According to PBEsol + harmonic transition-state theory on rescaled r2SCAN geometries and vibrations, Br migration by the interstitial mechanism in OsAl (space group Pm-3m) (remark: not checked against measurements; the small cell strains the interstitial, raising its energy; the small cell strains the saddle, raising its energy; most of the impurity would be trapped at vacancies, so a measured diffusivity would be lower) has a common logarithm of the diffusion constant in m² s⁻¹ at 100 °C of -20.4, a common logarithm of the diffusion constant in m² s⁻¹ at 400 °C of -14.2, a common logarithm of the diffusion constant in m² s⁻¹ at 800 °C of -11.3, an apparent activation energy of the diffusion coefficient at 400 °C of 1.03 eV and a log10 of the diffusion pre-exponential factor D<sub>0</sub> (m²/s) at 400 °C of -6.4.
According to DFT (r2SCAN), a pair made of a Mn-on-Ga substitution and a N vacancy in hexagonal GaN (net magnetization 5 μB (q = 0), 4 μB (q = -1)) (remark: such values missed their lab check) has a full width at half maximum of the emission band at 0 K for hole capture at charge -1 of 0.38 eV.
At the DFT (r2SCAN) level, a pair made of an Al-on-La substitution and a F-on-O substitution in hexagonal La<sub>2</sub>O<sub>3</sub> (space group P-3m1, #164) (charge +1, at a 6-fold site of O, Cs symmetry, local vibrational mode: the 4th highest of 4, mainly a stretch of O-Al) shows a mode kinetic energy fraction on the defect Al of 0.31, a fraction of the mode's kinetic energy on one O atom 1.81 Å from the defect Al atom of 0.19, a fractional contribution to the mode's kinetic energy from the largest contributor of 3 oxygen atoms 1.80 Å from the defect's aluminum of 0.13, a fraction of the mode's kinetic energy on an O atom 1.80 Å from the defect's Al (2nd largest fraction among 3 such atoms) of 0.10, a mode kinetic energy fraction on O at 1.80 Å from the defect Al atom (3rd highest value among 3 such neighbors) of 0.10 and a polar angle θ of the displacement relative to c (defect Al) of 2 deg.
According to HSE06 (partly with r2SCAN force constants) + T-matrix, Sn on As's site in zinc-blende InAs (space group F-43m) (charge +1, 2 unpaired electrons) (remark: not checked against measurements; the defect's scattering is probably a little low; a charged defect's resonance can depend on the cell's size; leaves out scattering by the defect's spin or reorientation; rough, as its electronic state depends on the k-points) has a ν<sub>res</sub>, lowest resonant scattering frequency of phonons, sharp or broad, from phase shifts of 1.5 THz.
At the LC-ωPBE-D3(BJ)/SMD//B3LYP-D4 level, the breaking of the In-P bond in a cluster model of InP, In(OH)<sub>2</sub>(H<sub>2</sub>O)-PH<sub>2</sub>, on reaction with HF in the aqueous phase (no additional explicit waters, 1 M etchant, path with the incoming group binding the metal first) (remark: this method missed its lab check; the metal has fewer neighbors than in many solids, so may react far more easily than its film; the metal may hold too few waters; ωB97M-V's barriers on metals are below measured ones) shows a lg(k/s⁻¹) per bond from Eyring theory at 25 °C and c(etchant) = 1 mol/L of -3.2.
At the RPBE//rev-vdW-DF2 level, the reaction Si2H6* → 2 SiH3* on Ni-terminated δ-Ni2Si(100) (axes b < a < c) precovered with 13.4 Si per nm² (1.05 nm² surface supercell) shows an apparent activation barrier, referenced to the gas-phase reactant of 1.44 eV.
According to r2SCAN+rVV10, the reaction Ta-O + CH3OH → Ta-OCH3 + H-O of one molecule with one Ta-O bond in amorphous Ta2O5 (at one 2.03 Å bond picked as typical, with the attacked Ta bonded to 6 O, and the leaving O to 3 Ta at angles of 130° and 135° to the bond, with the molecule beside it, before it reacts) (remark: a learned potential made the glass; other bonds change too) has a net charge on the attacked Ta by Bader partitioning of 3.02 e, a partial charge (Bader) on the leaving O of -1.29 e, a QTAIM charge of the molecule's O atom of -1.24 e and a net Bader charge on the transferring H of 0.68 e.
At the rev-vdW-DF2 level, a SiH<sub>3</sub>CH<sub>3</sub> adsorbate on Si-terminated NiSi<sub>2</sub>(111) bearing 9.5 Cl atoms nm⁻² (1.15 nm² surface supercell) (remark: this method missed its lab check on clean surfaces; the surface itself rearranges) shows an adsorption energy (negative values indicate binding) of -0.24 eV and a ΔE<sub>ads</sub> relative to the clean surface (positive = weaker adsorption) of 0.04 eV.
At the HISS level, the V_N + 2H defect close to the Al<sub>2</sub>O<sub>3</sub>/GaN(0001) interface (4.1 Å from the Al<sub>2</sub>O<sub>3</sub>/Ga-face GaN(0001) interface (interface 1), on the GaN side) (remark: one site in one model; shallow levels aren't counted) shows a thermodynamically stable charge state for E<sub>F</sub> at the GaN valence band maximum of 3 e and a stable charge state for the Fermi level at the GaN conduction band minimum of -1 e.
At the r2SCAN+rVV10 level, the reaction N-Zr(NMe2)3* + NH3 + NH3 → N-Zr(NH2)(NMe2)2* + HNMe2 + NH3 (co-reactant's ligand exchange; following N-H* + Zr(NMe2)4 → N-Zr(NMe2)3* + HNMe2; the grafted Zr is bonded to one NH and one NH2 of the surface) on β-Si<sub>3</sub>N<sub>4</sub>(0001) (NH<sub>2</sub>: 6.0/nm², NH: 6.0/nm²) (1.50 nm² surface cell) (remark: not checked against measurements; includes a rearrangement of the surface) shows a co-adsorption energy of both molecules before reaction, negative if bound of -0.97 eV.
At the r2SCAN-D4/SMD//B3LYP-D4 level, Si(CH<sub>3</sub>)F<sub>2</sub>–OSiH<sub>3</sub> + H<sub>3</sub>O⁺(aq) (Si–O acid hydrolysis, low-k OSG cluster model) (3 extra explicit H2O, [etchant] = 1 M, associative pathway) (remark: this method missed its lab check; probably too high, as the hydronium must stay beside the bond) shows a Gibbs free energy of activation ΔG‡ at 25 °C for the greatest climb from the reactants or any previously reached minimum of 89.4 kJ mol⁻¹ and a lg(k/s⁻¹) per bond from Eyring theory at 25 °C and c(etchant) = 1 mol/L of -2.9.
At the HSE06 on r2SCAN geometries level, a Zn atom (bonded to 4 O; 1.98 Å from the defect) at an O vacancy with one H 4.0 Å away (charge -1; as H on metal; the missing O was bonded to 4 Zn; the metals nearest to the vacant site are In at 1.9 Å, Zn at 2.0 Å, Zn at 2.0 Å, Zn at 2.0 Å and In at 3.2 Å) in amorphous In-Zn oxide (In:Zn = 1:5) (remark: such values missed their lab check; a learned potential made the glass; it may ionize in a larger cell; metals trap two of the electrons, and in HSE06 such forms are almost never as stable as charge +1) shows a ⁶⁷Zn quadrupolar coupling constant C_Q of -16.1 MHz.